Calculated properties

1. CuMg5O6 in C2/m, (10-1) surface, ending in O over CuMg5O4: r2SCAN mean in-plane tensile surface stress 3.2 N/m
2. beta-Ga₂O₃, Al_{Ga}-Ca_{Ga} pair: PBE0 E_bind for (Al_{Ga}-Ca_{Ga})• from Al_{Ga}× + Ca_{Ga}• (isolated defects minus complex) 0.13 eV, E_bind for (Al_{Ga}-Ca_{Ga})× from Al_{Ga}× + Ca_{Ga}× (isolated defects minus complex) 0.09 eV, E_bind for (Al_{Ga}-Ca_{Ga})′ from Al_{Ga}× + Ca_{Ga}′ (isolated defects minus complex) 0.05 eV
3. CaBi₂O₄ in C2/c, (11-1) facet, O termination above Bi, BiO, 2 O, O and Bi, from the bulk band edges: r2SCAN EA 2.57 eV
4. Mg₃MoO₆ in R3, (2-1-16) facet, O termination above MgMoO₂ and, on the other side, Mg₂O₂ termination above O: r2SCAN average surface formation energy 1.35 J m-2, tensile surface stress averaged over both faces and all in-plane directions 1.0 N/m